| formula | space group | system | functional | remark | result |
|---|---|---|---|---|---|
| bixbyite In2O3 | Ia-3 | interstitial Mg, in the lowest form on its migration path | HSE06 | not checked against measurements | lowest principal value of the elastic dipole tensor for q = +2, EF = E_VBM (positive = expansive) 6.2 eV; intermediate principal value of the force dipole tensor (elastic dipole, positive for dilation of the crystal) in the +2 charge state, EF at the valence band top 6.2 eV; maximum eigenvalue of the elastic dipole tensor Pij for q = +2 and EF = E_VBM (positive = expansive) 10.7 eV |
| polar orthorhombic hafnium dioxide | Pca2₁, #29 | interstitial S, most stable configuration on the diffusion path | PBEsol | a rival form or path lies close; not checked against measurements | lowest principal value of the elastic dipole tensor for q = -2, EF = E_VBM (positive = expansive) 13.8 eV; intermediate principal value of the force dipole tensor (elastic dipole, positive for dilation of the crystal) in the -2 charge state, EF at the valence band top 27.2 eV; maximum eigenvalue of the elastic dipole tensor Pij for q = -2 and EF = E_VBM (positive = expansive) 32.7 eV |
| argutite (germanium oxide) | - | interstitial N, most stable configuration on the diffusion path | HSE06 | not checked against measurements | lowest principal value of the elastic dipole tensor for q = +1, EF = E_VBM (positive = expansive) 2.9 eV; intermediate principal value of the force dipole tensor (elastic dipole, positive for dilation of the crystal) in the +1 charge state, EF at the valence band top 21.3 eV; maximum eigenvalue of the elastic dipole tensor Pij for q = +1 and EF = E_VBM (positive = expansive) 35.3 eV |
| alpha-quartz silicon dioxide | - | defect pair of a missing O atom and substitutional P on the Si site, minimum-energy configuration at every charge state | HSE06 | not checked against measurements | lowest principal value of the elastic dipole tensor for q = +1, EF = E_VBM (positive = expansive) -12.9 eV; intermediate principal value of the force dipole tensor (elastic dipole, positive for dilation of the crystal) in the +1 charge state, EF at the valence band top -4.7 eV; maximum eigenvalue of the elastic dipole tensor Pij for q = +1 and EF = E_VBM (positive = expansive) 0.3 eV |
| θ-copper dialuminide | I4/mcm, #140 | substitutional Ag on the Cu site | RPBE | not checked against measurements | lowest eigenvalue of the elastic dipole tensor (positive for lattice expansion) 4.9 eV; P2, elastic dipole tensor eigenvalue with P1 ≤ P2 ≤ P3 (positive for expansion) 4.9 eV; largest principal value of the elastic dipole tensor (positive for lattice expansion) 6.5 eV |
| sapphire (aluminium oxide) | - | defect pair of a missing O atom and a missing O atom, minimum-energy configuration at every charge state | DD-r2SCAN | not checked against measurements | lowest principal elastic dipole moment at charge 0 (positive sign: defect expands the lattice) -6.9 eV; median of the three elastic dipole tensor eigenvalues for the defect with charge 0 (positive when the crystal tends to expand) -2.6 eV; largest principal value of the elastic dipole tensor in charge state 0 (positive for lattice expansion) -0.8 eV |
| MgO | Fm-3m | Li on Mg's site next to interstitial H, in its lowest form at each charge | HSE06 | not checked against measurements | lowest principal elastic dipole moment at charge 0 (positive sign: defect expands the lattice) -0.9 eV; median of the three elastic dipole tensor eigenvalues for the defect with charge 0 (positive when the crystal tends to expand) 1.6 eV; largest principal value of the elastic dipole tensor in charge state 0 (positive for lattice expansion) 5.7 eV |
| diamond cubic Si | Fd-3m | B on Si's site next to Sn on Si's site, in its lowest form at each charge | r2SCAN | - | lowest principal value of the elastic dipole tensor for q = -1, EF = E_VBM (positive = expansive) -4.0 eV; intermediate principal value of the force dipole tensor (elastic dipole, positive for dilation of the crystal) in the -1 charge state, EF at the valence band top -4.0 eV; maximum eigenvalue of the elastic dipole tensor Pij for q = -1 and EF = E_VBM (positive = expansive) -2.5 eV |
| C-type scandium(III) oxide | - | defect pair of a missing Sc atom and a missing O atom, minimum-energy configuration at every charge state | HSE06 | not checked against measurements | lowest principal value of the elastic dipole tensor for q = -3, EF = E_VBM (positive = expansive) 7.9 eV; intermediate principal value of the force dipole tensor (elastic dipole, positive for dilation of the crystal) in the -3 charge state, EF at the valence band top 8.3 eV; maximum eigenvalue of the elastic dipole tensor Pij for q = -3 and EF = E_VBM (positive = expansive) 16.1 eV |
| monoclinic gallia | - | substitutional N on the O site, minimum-energy configuration at every charge state | HSE06 | not checked against measurements | lowest principal value of the elastic dipole tensor for q = +1, EF = E_VBM (positive = expansive) -7.3 eV; intermediate principal value of the force dipole tensor (elastic dipole, positive for dilation of the crystal) in the +1 charge state, EF at the valence band top 5.5 eV; maximum eigenvalue of the elastic dipole tensor Pij for q = +1 and EF = E_VBM (positive = expansive) 9.8 eV |
| zinc-blende ZnS | - | substitutional P on the S site, minimum-energy configuration at every charge state | r2SCAN | not checked against measurements | lowest principal value of the elastic dipole tensor for q = +1, EF = E_VBM (positive = expansive) 2.6 eV; intermediate principal value of the force dipole tensor (elastic dipole, positive for dilation of the crystal) in the +1 charge state, EF at the valence band top 10.2 eV; maximum eigenvalue of the elastic dipole tensor Pij for q = +1 and EF = E_VBM (positive = expansive) 12.3 eV |
| zircon-type hafnium orthosilicate | - | missing Hf atom, minimum-energy configuration at every charge state | HSE06 | not checked against measurements | lowest principal value of the elastic dipole tensor for q = -2, EF = E_VBM (positive = expansive) 4.1 eV; intermediate principal value of the force dipole tensor (elastic dipole, positive for dilation of the crystal) in the -2 charge state, EF at the valence band top 16.0 eV; maximum eigenvalue of the elastic dipole tensor Pij for q = -2 and EF = E_VBM (positive = expansive) 17.2 eV |
| wurtzite gallium(III) nitride | P6₃mc, #186 | substitutional Mg on the Ga site, minimum-energy configuration at every charge state | DD-r2SCAN | not checked against measurements | lowest principal value of the elastic dipole tensor for q = -1, EF = E_VBM (positive = expansive) 3.5 eV; intermediate principal value of the force dipole tensor (elastic dipole, positive for dilation of the crystal) in the -1 charge state, EF at the valence band top 3.5 eV; maximum eigenvalue of the elastic dipole tensor Pij for q = -1 and EF = E_VBM (positive = expansive) 5.1 eV |
| alpha-MoSi2 | I4/mmm | Cr on Mo's site | PBEsol | not checked against measurements | lowest eigenvalue of the elastic dipole tensor (positive for lattice expansion) -6.5 eV; P2, elastic dipole tensor eigenvalue with P1 ≤ P2 ≤ P3 (positive for expansion) -5.7 eV; largest principal value of the elastic dipole tensor (positive for lattice expansion) -5.7 eV |
| sinoite (disilicon dinitride oxide) | - | substitutional P on the Si site, minimum-energy configuration at every charge state | r2SCAN | not checked against measurements | lowest principal value of the elastic dipole tensor for q = +1, EF = E_VBM (positive = expansive) -8.6 eV; intermediate principal value of the force dipole tensor (elastic dipole, positive for dilation of the crystal) in the +1 charge state, EF at the valence band top -7.5 eV; maximum eigenvalue of the elastic dipole tensor Pij for q = +1 and EF = E_VBM (positive = expansive) -5.4 eV |
| 4H-carborundum | - | interstitial F, minimum-energy configuration at every charge state | HSE06 | not checked against measurements | lowest principal value of the elastic dipole tensor for q = +1, EF = E_VBM (positive = expansive) 7.0 eV; intermediate principal value of the force dipole tensor (elastic dipole, positive for dilation of the crystal) in the +1 charge state, EF at the valence band top 7.6 eV; maximum eigenvalue of the elastic dipole tensor Pij for q = +1 and EF = E_VBM (positive = expansive) 28.9 eV |